* Fe₅Ni₆Cu (space group Cmmm): PBEsol volume per atom 11 Å³ per atom
* Na3Mn2SbO6 (space group C2/m), Zn substituting for Mn, 1 in 6: r2SCAN+rVV10 total spin magnetic moment of the cell 5 μ_B, max. atomic spin moment m_s 4.375 μ_B